Calculated properties

* Al3O3N (amorphous), one H2 molecule, at one cell's bottleneck, in a ring of 4 Al and 4 O atoms, centred 1.89 Å from the nearest atom of the undisturbed glass, closest contact H to O 1.96 Å: r2SCAN on r2SCAN+rVV10 geometries (remark: not checked against measurements; a learned potential made the glass; bonds of the glass change; for the intact gas, which may also react with the glass) permeation activation energy E_P (maximum along the most favorable pathway through the glass, measured from the free gas) 2.52 eV, overall diffusion barrier along the optimal minimum-energy path (MEP) through the glass, referenced to the lowest-energy site 2.07 eV
* a-In–Ga–Zn–O with cation ratio In:Ga:Zn = 2:1:1, O atom (bonded to 3 In; 1.53 Å from the defect) at interstitial H (charge +1; as a hydroxyl; nearest metals Zn at 2.4 Å, Ga at 2.5 Å, In at 2.6 Å, In at 2.7 Å and In at 2.7 Å): LAK on r2SCAN geometries (remark: such values missed their lab check; a learned potential made the glass) ¹⁷O NMR quadrupolar coupling parameter C_Q 3.21 MHz
* thermal ALD of Ru on Ru(0001) from RuCl4, then SiH(CH3)3, doses: 10 Pa for 2 s then 100 Pa for 10 s, with 5 s purges: a mean-field microkinetic model on RPBE//rev-vdW-DF2 (worse than guessing on published processes) (remark: this model missed its lab check; no growth of Ru, with solid C favoured; that may be false, as this functional puts deposition too far uphill) net Ru deposition per ALD cycle at 100 °C 0.00 atoms/nm², net Ru deposition per ALD cycle at 200 °C 0.00 atoms/nm², net Ru deposition per ALD cycle at 300 °C 0.00 atoms/nm², net Ru deposition per ALD cycle at 400 °C 0.00 atoms/nm²
* β-Si3N4(0001) with 6.0 NH2 and 6.0 NH per nm², etch step (*N)2SiF2 + HF(g) + MeOH(g) → (*N)SiF3 + *NH + CH3OH(g) (HF breaking the Si-N back bond, with MeOH as the proton's relay; once the site has reacted with 1 HF; the site also has a dative bond to *NH2), 1.50 nm² cell: HSE06-D3(BJ)//r2SCAN+rVV10 (remark: r2SCAN+rVV10 missed its lab check on barriers; a lower adsorbed state, with the proton already passed, may exist; a lower path may exist) activation energy from the adsorbed state 1.21 eV
* Y adatom on Al-terminated D019 Al3Y(10-11), ideal cut, lowest-energy termination: RPBE + transition-state theory with r2SCAN vibrations (remark: the same calculation in r2SCAN missed its lab check on pure metals' adatoms; its lowest form is Y on Al's site plus Al adatom; a lower path may exist; this ideal face wouldn't be stable in equilibrium) log10 of the defect diffusion coefficient in cm²/s at 300 °C perpendicular to [010] -12.2, lg(δD) for surface mass transport, δD in cm³/s, T = 100 °C, across [010], stoichiometric crystal -41.3, lg(δD) for surface mass transport, δD in cm³/s, T = 300 °C, across [010], stoichiometric crystal -29.7, lg(δD) for surface mass transport, δD in cm³/s, T = 400 °C, across [010], stoichiometric crystal -26.5
* Cu(100) slab with a single Mo-for-Cu substitution at 3.6 Å depth: rev-vdW-DF2 h_Mo above the clean-surface top atomic plane -3.56 Å, Mo displacement from the ideal lattice site 0.00 Å, shortest d(Mo–Cu) 2.57 Å, QTAIM charge of Mo 0.48 e, maximum host-atom displacement 0.10 Å
* underdense amorphous InGaZnO4 of density 5.24 g/cm³, O atom (bonded to 1 In, 1 Ga and 2 Zn; 2.79 Å from the defect) at an O vacancy holding one H (charge +1; as H on metal; the missing O was bonded to 1 In, 1 Ga and 1 Zn; nearest metals Zn at 1.9 Å, In at 2.2 Å, Zn at 2.7 Å, Ga at 2.9 Å and In at 3.2 Å): HSE06 on r2SCAN geometries (remark: such values missed their lab check; a learned potential made the glass; the sign means little, as η is near 1) ¹⁷O NMR quadrupolar coupling parameter C_Q 2.60 MHz
* bare W(110) surface, reaction MoOF4 → MoF4* + O*, 1.13 nm² cell: RPBE//r2SCAN+rVV10 (remark: r2SCAN+rVV10 missed its lab check on barriers; a higher saddle may lie on the way) ΔE_TS (vs. separated reactants) -1.98 eV, highest energy barrier from a minimum lying on the path itself 0.08 eV
* amorphous In-Zn oxide (In:Zn = 1:3), O atom (bonded to 1 In and 4 Zn; to 1 In and 3 Zn without the defect; 3.77 Å from the defect) at an O vacancy holding one H (charge +1; as H on metal; the missing O was bonded to 2 In and 2 Zn; nearest metals In at 2.1 Å, Zn at 2.2 Å, In at 2.5 Å, Zn at 2.7 Å and Zn at 2.7 Å): r2SCAN (remark: such values missed their lab check; a learned potential made the glass) ¹⁷O NMR quadrupolar coupling parameter C_Q 3.60 MHz, electric-field-gradient (EFG) asymmetry η 0.55
* a-SiO2 (4.1 OH/nm²), (dimethylamino)trimethylsilane adsorbed, 1.45 nm² cell: r2SCAN+rVV10 (remark: one patch of a glass that a learned potential made; the slab has a lower form) Δμ_z of the cell on adsorption, with z along the outward normal and positive meaning positive end outward 0.23 e Å, zero-point correction to the adsorption energy, ΔE_ZPE 0.04 eV, harmonic-limit adsorption entropy at 250 °C, 1 bar -198 J/(mol K)
* diffusion of the O vacancy along the (101) twin boundary in monoclinic HfO2, charge +2: r2SCAN (remark: not checked against measurements; no finite-size charge correction) migration energy along [010] 1.29 eV, migration energy along [-101] 0.85 eV, lowest activation energy for migration along the boundary minus that in the bulk 0.04 eV
* aqueous [Si(C2H3O2)(OH)4]⁻, trigonal bipyramidal, singlet, ligand bound by 1 carboxyl O; ligand, in any protonation state: acetate: B3LYP-D4/C-PCM with no outer waters bond distance d(O–H) for the H with the most positive atomic charge 0.968 Å, ZPVE 286.2 kJ/mol, silicon coordination number (CN) 5
* zirconium nitride [Fm-3m, no. 225], in shear on (111) along [11-2], other stresses relaxed: r2SCAN (remark: past the first instability in r2SCAN) energy increase ΔE relative to the unsheared crystal at 28% shear strain 449.4 meV atom⁻¹, energy increase ΔE relative to the unsheared crystal at 31.5% shear strain 543.9 meV atom⁻¹, energy increase ΔE relative to the unsheared crystal at 35% shear strain 642.5 meV atom⁻¹, energy increase ΔE relative to the unsheared crystal at 38.5% shear strain 741.7 meV atom⁻¹, energy increase ΔE relative to the unsheared crystal at 42% shear strain 843.9 meV atom⁻¹, energy increase ΔE relative to the unsheared crystal at 45.5% shear strain 950.4 meV atom⁻¹
* I-covered Al(111) at a coverage of 7.3 I atoms/nm², starting from the clean surface, reaction I(g) → I(surface), 0.83 nm² cell: rev-vdW-DF2//r2SCAN+rVV10 (remark: r2SCAN+rVV10 missed its lab check; a rebuilt layer, which a real surface needn't reach) mean reaction energy between zero coverage and this coverage -2.43 eV
* N on O's site in amorphous In-Ga oxide (In:Ga = 1:2), at an O site originally bonded to Ga at 1.90 Å, Ga at 1.90 Å, Ga at 1.97 Å, In at 2.54 Å, Fermi level at the conduction band minimum, against ½N2 and ½O2: DD-PBE0 (remark: a learned potential made the glass; not checked against measurements, and a related check on crystals missed; one site in one model) formation energy of the defect in the +1 charge state 6.32 eV, formation energy of the defect in the -1 charge state 2.49 eV
* bond scission of adsorbed MoBr2 that gives MoBr* and Br* on molybdenum (321): harmonic transition-state theory on rev-vdW-DF2 (remark: this method missed its lab check on barriers) log10 of the forward rate constant in s⁻¹ at 200 °C 11.7, log10 of the forward rate constant in s⁻¹ at 300 °C 11.8, log10 of the forward rate constant in s⁻¹ at 400 °C 11.9, log10 of the reverse rate constant in s⁻¹ at 300 °C, per site at unit coverages 9.3
* bare CoSi2(111), ending in a Si-Co-Si trilayer, surface Si atom (bonded to 3 Co and 2 Si, and to Si of the adsorbate; level with the adsorbate-free surface's top heavy atom) beside intact adsorbed SiH2, coverage 0.91 per nm²: RPBE ΔSCF on r2SCAN+rVV10 geometries (remark: its lab check passed, but had no case like this) silicon 2p3/2 electron binding energy below the Fermi level after calibration against a single experimental peak 98.90 eV, Si 2p3/2 relative binding energy (substrate line set to zero) -0.59 eV
* polar orthorhombic (Pca21) HfO2 with Ba on 3.12% of the cation sites and compensating vacancies on 1.56% of the O sites, (111) film at +3% biaxial strain, one quasi-random Hf31BaO63 cell, single domain, axis 1 the long one and 3 along the polarization as counted from fluorite: r2SCAN (remark: not checked against measurements; functionals disagree widely) piezoelectric modulus e33 -3.15 C/m²
* Si(001)-(2×1):Cl with a single Ge atom directly beneath the reaction site, reaction SiCl2(g) + Cl* → SiCl3* (insertion in a surface bond) at a surface Si atom, 2.36 nm² cell: transition-state theory on ωB97M-V//r2SCAN+rVV10 (remark: not checked against measurements) common logarithm of the barrier-crossing frequency per free site, in s⁻¹, from the gas at 1 Torr and 400 °C -1.1, common logarithm of the barrier-crossing frequency per free site, in s⁻¹, from the gas at 1 Torr and 600 °C -0.5, common logarithm of the barrier-crossing frequency per free site, in s⁻¹, from the gas at 1 Torr and 800 °C -0.1, common logarithm of the barrier-crossing frequency per free site, in s⁻¹, from the gas at 1 Torr and 1000 °C 0.2, common logarithm of the rate constant in s⁻¹ for the adsorbed reactant to cross the barrier at 400 °C 7.6, common logarithm of the rate constant in s⁻¹ for the adsorbed reactant to cross the barrier at 600 °C 8.4
* an isolated pair of neutral Ni and I atoms, lowest electronic state found, positive if the I end is positive: scalar-relativistic r2SCAN net electric dipole at a pair distance of 2.2 Å -3.46 D
* a free-standing (0001) film of 6 cation layers cut from wurtzite (P63mc) AlN, 2×2 cell, with 1 × (N³⁻ added on the positive face and N³⁻ taken off on the negative face) per 33 Å² cell: r2SCAN+rVV10 (remark: not checked against measurements) mean cation Bader charge Q_B in cation layer 1 from the positively polarised surface 2.37 e, mean cation Bader charge Q_B in cation layer 2 from the positively polarised surface 2.41 e, mean cation Bader charge Q_B in cation layer 3 from the positively polarised surface 2.42 e, mean cation Bader charge Q_B in cation layer 4 from the positively polarised surface 2.42 e, mean cation Bader charge Q_B in cation layer 5 from the positively polarised surface 2.42 e, mean cation Bader charge Q_B in cation layer 6 from the positively polarised surface 2.29 e
* fluorinated bixbyite Y2O3(111) with 3.1 F/nm², reaction YCl2* + F* → Y vacancy + YFCl2(g) at a top Y atom (originally bonded to 3 O and 3 F), 1.94 nm² cell: RPBE//r2SCAN+rVV10 (remark: not checked against measurements; a state may be metastable) energy cost of releasing the etch product from the surface into the gas phase 5.82 eV
* C2H2 on Al/Sc-terminated Al3Sc(111): rev-vdW-DF2 nearest surface Al distance from adsorbate C 2.02 Å, nearest surface Sc distance from adsorbate C 2.42 Å, C–H bond length in the adsorbate 1.10 Å, d(C–C) in the adsorbate 1.37 Å
* supported W_2 cluster on bare GaN(10-10), lowest heaped or upright form: r2SCAN+rVV10 shortest W-W distance in the cluster 2.26 Å, min. distance to a surface nitrogen atom 1.95 Å, net Bader charge of the cluster 0.86 e, Σm_Hirshfeld over the cluster atoms (spin only) 2.5 Bohr magnetons, metal–support adhesion energy of the whole cluster, with the free cluster held in its adsorbed shape (positive if bound) 3.95 eV